First-principles data

r²SCAN predicts that the (As_N + Ca_Ga) complex in wurtzite gallium mononitride (most stable geometry for each charge state) (remark: not checked against measurements) has a relaxation volume in charge state 0 of 26.8 Å³, a strain derivative of the formation energy in charge state 0 under tensile biaxial strain in the (001) plane of -687 meV/% and a strain coefficient of the formation energy for uniaxial stress along [100], tension positive, charge state q = 0 of -232 meV/%.
DD-r2SCAN gives the (Pd_Si + H_i) complex in diamond cubic elemental silicon (Fd-3m) (most stable geometry for each charge state) (remark: the spin is unsure) a V_rel (q = -1, EF = VBM) of 0.2 Å³, a defect relaxation volume in charge state -1 at EF = E_CBM of 2.9 Å³, a (dE_f/dε_∥)_min over orientations, (001) biaxial strain, tension positive, q = -1, EF = E_VBM of -53 meV/%, a maximum dE_f/dε over defect orientations for biaxial tensile strain in the (001) plane, q = -1, EF at the VBM of 36 meV/%, a lowest slope of formation energy vs. tensile strain among defect orientations, uniaxial stress along [110], charge -1, Fermi level at the valence band maximum of -66 meV/% and a max ∂E_form/∂ε for [110] uniaxial stress, tension positive, maximum taken over orientations, charge state q = -1, εF = VBM of 78 meV/%.
HSE06 gives C on O's site next to Ga on In's site in bixbyite In2O3 (Ia-3) (in its lowest form at each charge) (remark: not checked against measurements) a V_rel (q = +3, EF = VBM) of 15.9 Å³ and a defect relaxation volume in charge state +3 at EF = E_CBM of 33.7 Å³.
DD-r2SCAN gives Ir on Ga's site in zinc-blende GaP (F-43m) (in its lowest form at each charge) (remark: the spin is unsure; not checked against measurements) a V_rel (q = -1, EF = VBM) of -2.9 Å³, a defect relaxation volume in charge state -1 at EF = E_CBM of 0.0 Å³, a linear strain dependence of the formation energy under in-plane biaxial tension on (001), defect charge -1, Fermi level pinned at the valence band edge of 18 meV/% and a ∂E_form/∂ε for [110] uniaxial loading with free lateral relaxation, tensile strain positive, charge -1, Fermi energy at the VBM of 9 meV/%.
r²SCAN predicts that I_i in Ni2Al3 (P-3m1) (another low-energy configuration, substitutional I on the Al sublattice with the ejected Al left off-lattice, I with 5 Ni and 6 Al neighbors and 0.28 Å from the closest Al site of the perfect crystal) (remark: rough, from a coarse k-mesh) has an Ω_rel of 19.5 Å³.
DD-r2SCAN gives the (La_Hf + V_O) complex in hafnium dioxide (Pca21) (most stable geometry for each charge state) (remark: not checked against measurements) a V_rel (q = +1, EF = VBM) of 8.3 Å³, a defect relaxation volume in charge state +1 at EF = E_CBM of 10.1 Å³, a linear strain dependence of the formation energy under in-plane biaxial tension on (001), defect charge +1, Fermi level pinned at the valence band edge of -124 meV/% and a ∂E_form/∂ε for [100] uniaxial loading with free lateral relaxation, tensile strain positive, charge +1, Fermi energy at the VBM of -80 meV/%.
DD-r2SCAN gives Nb_Sn in rutile tin(IV) oxide (most stable geometry for each charge state) (remark: not checked against measurements) a V_rel (q = +1, EF = VBM) of -2.1 Å³, a defect relaxation volume in charge state +1 at EF = E_CBM of 6.5 Å³, a linear strain dependence of the formation energy under in-plane biaxial tension on (001), defect charge +1, Fermi level pinned at the valence band edge of 31 meV/% and a ∂E_form/∂ε for [100] uniaxial loading with free lateral relaxation, tensile strain positive, charge +1, Fermi energy at the VBM of 6 meV/%.
HSE06 gives the (Ca_Al + Ti_Al) complex in wurtzite aluminium nitride (P63mc) (most stable geometry for each charge state) (remark: not checked against measurements) a relaxation volume in charge state 0 of 14.6 Å³, a strain derivative of the formation energy in charge state 0 under tensile biaxial strain in the (001) plane of -368 meV/%, a rate of change of the formation energy with uniaxial-stress tensile strain along [100], q = 0, lowest value over orientations of -133 meV/% and a rate of change of the formation energy with uniaxial-stress tensile strain along [100], q = 0, highest value over orientations of -126 meV/%.
r²SCAN gives the (S_P + V_P) complex in cubic indium monophosphide (F-43m) (at the lowest point of the migration energy curve) (remark: the pair may not be bound; this method missed its lab check) a V_rel (q = +2, EF = VBM) of -3.6 Å³ and a defect relaxation volume in charge state +2 at EF = E_CBM of 23.8 Å³.
r²SCAN predicts that Br bound to the V vacancy in vanadium disilicide (P6222) (4 V and 8 Si neighbouring Br, after migration of one Si from its own sublattice to that of V) (remark: rough, from a coarse k-mesh) has an Ω_rel of 12.4 Å³.
r²SCAN gives the (Sr_Hf + W_Hf) complex in ordered Hf0.5Zr0.5O2 (Pc) (ordered alloy, lowest-energy configuration for each charge state) (remark: not checked against measurements) a relaxation volume in charge state 0 of 9.6 Å³, a strain derivative of the formation energy in charge state 0 under tensile biaxial strain in the (001) plane of -176 meV/% and a strain coefficient of the formation energy for uniaxial stress along [100], tension positive, charge state q = 0 of -56 meV/%.
HSE06 predicts that As on Ga's site next to Zn on Ga's site in zinc-blende GaAs (F-43m) (in its lowest form at each charge) has a relaxation volume in charge state 0 of 6.4 Å³, a strain derivative of the formation energy in charge state 0 under tensile biaxial strain in the (001) plane of -33 meV/%, a rate of change of the formation energy with uniaxial-stress tensile strain along [110], q = 0, lowest value over orientations of -24 meV/% and a rate of change of the formation energy with uniaxial-stress tensile strain along [110], q = 0, highest value over orientations of -8 meV/%.
r²SCAN predicts that the (Al_Sc + F_O) complex in cubic scandium(III) oxide (Ia-3) (most stable geometry for each charge state) (remark: not checked against measurements) has a V_rel (q = +1, EF = VBM) of -6.7 Å³, a defect relaxation volume in charge state +1 at EF = E_CBM of -5.4 Å³, a (dE_f/dε_∥)_min over orientations, (001) biaxial strain, tension positive, q = +1, EF = E_VBM of 63 meV/%, a maximum dE_f/dε over defect orientations for biaxial tensile strain in the (001) plane, q = +1, EF at the VBM of 99 meV/%, a lowest slope of formation energy vs. tensile strain among defect orientations, uniaxial stress along [110], charge +1, Fermi level at the valence band maximum of 12 meV/% and a max ∂E_form/∂ε for [110] uniaxial stress, tension positive, maximum taken over orientations, charge state q = +1, εF = VBM of 58 meV/%.
PBEsol gives Zn_i in theta-aluminium oxide (C2/m) (at the lowest point of the migration energy curve) (remark: not checked against measurements) a V_rel (q = +2, EF = VBM) of 13.6 Å³ and a defect relaxation volume in charge state +2 at EF = E_CBM of 28.0 Å³.
DD-r2SCAN predicts that the (C_Si + Ti_Si) complex in 4H-carborundum (P63mc) (most stable geometry for each charge state) (remark: not checked against measurements) has a V_rel (q = -1, EF = VBM) of -2.8 Å³, a defect relaxation volume in charge state -1 at EF = E_CBM of -3.2 Å³, a linear strain dependence of the formation energy under in-plane biaxial tension on (001), defect charge -1, Fermi level pinned at the valence band edge of 42 meV/%, a lowest slope of formation energy vs. tensile strain among defect orientations, uniaxial stress along [100], charge -1, Fermi level at the valence band maximum of -29 meV/% and a max ∂E_form/∂ε for [100] uniaxial stress, tension positive, maximum taken over orientations, charge state q = -1, εF = VBM of 41 meV/%.
HSE06 gives the (Ag_Zn + V_O) complex in wurtzite zinc monoxide (P63mc) (most stable geometry for each charge state) (remark: not checked against measurements) a V_rel (q = -1, EF = VBM) of -3.1 Å³, a defect relaxation volume in charge state -1 at EF = E_CBM of -5.7 Å³, a linear strain dependence of the formation energy under in-plane biaxial tension on (001), defect charge -1, Fermi level pinned at the valence band edge of 54 meV/%, a lowest slope of formation energy vs. tensile strain among defect orientations, uniaxial stress along [100], charge -1, Fermi level at the valence band maximum of 14 meV/% and a max ∂E_form/∂ε for [100] uniaxial stress, tension positive, maximum taken over orientations, charge state q = -1, εF = VBM of 16 meV/%.
r²SCAN gives Ar trapped at a vacancy of Co in CoSi2 (Fm-3m) (Ar next to 8 Si) (remark: rough, from a coarse k-mesh) an Ω_rel of 23.4 Å³.
HSE06 gives the (As_Si + Mg_Si) complex in α-quartz silicon(IV) oxide (most stable geometry for each charge state) (remark: not checked against measurements) a V_rel (q = -1, EF = VBM) of 12.9 Å³, a defect relaxation volume in charge state -1 at EF = E_CBM of -3.9 Å³, a linear strain dependence of the formation energy under in-plane biaxial tension on (001), defect charge -1, Fermi level pinned at the valence band edge of -61 meV/%, a lowest slope of formation energy vs. tensile strain among defect orientations, uniaxial stress along [100], charge -1, Fermi level at the valence band maximum of -54 meV/% and a max ∂E_form/∂ε for [100] uniaxial stress, tension positive, maximum taken over orientations, charge state q = -1, εF = VBM of 13 meV/%.
r²SCAN predicts that Cu_Zn in zinc telluride (F-43m) (most stable geometry for each charge state) (remark: not checked against measurements) has a V_rel (q = -1, EF = VBM) of -8.9 Å³, a defect relaxation volume in charge state -1 at EF = E_CBM of -25.1 Å³, a linear strain dependence of the formation energy under in-plane biaxial tension on (001), defect charge -1, Fermi level pinned at the valence band edge of 25 meV/% and a ∂E_form/∂ε for [110] uniaxial loading with free lateral relaxation, tensile strain positive, charge -1, Fermi energy at the VBM of 13 meV/%.
r²SCAN gives the (C_As + V_B) complex in cubic boron monoarsenide (most stable geometry for each charge state) (remark: the spin is unsure; not checked against measurements) a V_rel (q = -1, EF = VBM) of -12.2 Å³, a defect relaxation volume in charge state -1 at EF = E_CBM of -11.1 Å³, a linear strain dependence of the formation energy under in-plane biaxial tension on (001), defect charge -1, Fermi level pinned at the valence band edge of 165 meV/%, a lowest slope of formation energy vs. tensile strain among defect orientations, uniaxial stress along [110], charge -1, Fermi level at the valence band maximum of 28 meV/% and a max ∂E_form/∂ε for [110] uniaxial stress, tension positive, maximum taken over orientations, charge state q = -1, εF = VBM of 134 meV/%.
HSE06 gives C on N's site next to Si on N's site in beta-Si3N4 (P63/m) (in its lowest form at each charge) (remark: not checked against measurements) a relaxation volume in charge state 0 of 18.4 Å³, a strain derivative of the formation energy in charge state 0 under tensile biaxial strain in the (001) plane of -744 meV/% and a strain coefficient of the formation energy for uniaxial stress along [100], tension positive, charge state q = 0 of -214 meV/%.
DD-r2SCAN predicts that the (Be_Al + Te_As) complex in B3 aluminium arsenide (most stable geometry for each charge state) (remark: not checked against measurements) has a relaxation volume in charge state 0 of -0.1 Å³, a strain derivative of the formation energy in charge state 0 under tensile biaxial strain in the (001) plane of 0 meV/%, a rate of change of the formation energy with uniaxial-stress tensile strain along [110], q = 0, lowest value over orientations of -2 meV/% and a rate of change of the formation energy with uniaxial-stress tensile strain along [110], q = 0, highest value over orientations of 2 meV/%.
HSE06 predicts that the (Na_Zn + H_i) complex in zinc-blende ZnS (F-43m) (most stable geometry for each charge state) (remark: the pair may not be bound; not checked against measurements) has a V_rel (q = -2, EF = VBM) of 16.9 Å³, a defect relaxation volume in charge state -2 at EF = E_CBM of -3.3 Å³, a (dE_f/dε_∥)_min over orientations, (001) biaxial strain, tension positive, q = -2, EF = E_VBM of -66 meV/%, a maximum dE_f/dε over defect orientations for biaxial tensile strain in the (001) plane, q = -2, EF at the VBM of -64 meV/%, a lowest slope of formation energy vs. tensile strain among defect orientations, uniaxial stress along [110], charge -2, Fermi level at the valence band maximum of -40 meV/% and a max ∂E_form/∂ε for [110] uniaxial stress, tension positive, maximum taken over orientations, charge state q = -2, εF = VBM of -26 meV/%.
r²SCAN predicts that the (Si_Ga + Zn_Ga) complex in monoclinic gallia (most stable geometry for each charge state) (remark: not checked against measurements) has a relaxation volume in charge state 0 of -2.4 Å³, a strain derivative of the formation energy in charge state 0 under tensile biaxial strain in the (001) plane of 24 meV/% and a strain coefficient of the formation energy for uniaxial stress along [100], tension positive, charge state q = 0 of 0 meV/%.
r²SCAN gives the (N_i + V_Ru) complex in Ru2Si (Pnma) (vacancy on the 4c Ru site whose nearest neighbor is Si at 2.44 Å, in a hole beside the vacant site) a defect relaxation volume (192-site supercell) of 3.5 Å³, a minimum interatomic distance between the defect atom and Si of 1.75 Å, a distance from the N defect atom to the center of the vacant site of 2.13 Å and a net atomic charge of the N defect atom from Bader analysis of -1.45 e.
DD-r2SCAN predicts that the (N_O + Y_Hf) complex in hafnon (hafnium(IV) silicate) (most stable geometry for each charge state) (remark: not checked against measurements) has a relaxation volume in charge state 0 of 11.4 Å³.
DD-r2SCAN gives the (V_Ge + H_i) complex in α-germanium (most stable geometry for each charge state) a V_rel (q = -2, EF = VBM) of -9.1 Å³, a defect relaxation volume in charge state -2 at EF = E_CBM of -24.6 Å³, a (dE_f/dε_∥)_min over orientations, (001) biaxial strain, tension positive, q = -2, EF = E_VBM of 33 meV/%, a maximum dE_f/dε over defect orientations for biaxial tensile strain in the (001) plane, q = -2, EF at the VBM of 98 meV/%, a lowest slope of formation energy vs. tensile strain among defect orientations, uniaxial stress along [110], charge -2, Fermi level at the valence band maximum of 1 meV/% and a max ∂E_form/∂ε for [110] uniaxial stress, tension positive, maximum taken over orientations, charge state q = -2, εF = VBM of 95 meV/%.
HSE06 gives the (N_O + Si_Al) complex in rhombohedral perovskite lanthanum aluminum oxide (most stable geometry for each charge state) (remark: rough, as the host's stress is far from linear; not checked against measurements) a relaxation volume in charge state 0 of -2.9 Å³, a strain derivative of the formation energy in charge state 0 under tensile biaxial strain in the (001) plane of 70 meV/%, a rate of change of the formation energy with uniaxial-stress tensile strain along [100], q = 0, lowest value over orientations of -5 meV/% and a rate of change of the formation energy with uniaxial-stress tensile strain along [100], q = 0, highest value over orientations of 53 meV/%.
r²SCAN gives N bound to the Si vacancy in cobalt monosilicide (P213) (N in 3-fold Co coordination) (remark: rough, from a coarse k-mesh) an Ω_rel of 0.9 Å³.
r²SCAN predicts that the (C_As + C_As) complex in CuAu-type In0.5Ga0.5As (ordered alloy, lowest-energy configuration for each charge state) (remark: not checked against measurements) has a V_rel (q = +2, EF = VBM) of -6.4 Å³, a defect relaxation volume in charge state +2 at EF = E_CBM of 24.4 Å³, a linear strain dependence of the formation energy under in-plane biaxial tension on (001), defect charge +2, Fermi level pinned at the valence band edge of -48 meV/%, a minimum strain derivative of the defect formation energy over orientations, uniaxial tension along [100] of the tetragonal cell, charge state +2, Fermi level at the VBM of -46 meV/% and a formation energy change per unit tensile strain under uniaxial stress along [100] (tetragonal axes), highest value over orientations, q = +2, EF at the valence band maximum of -1 meV/%.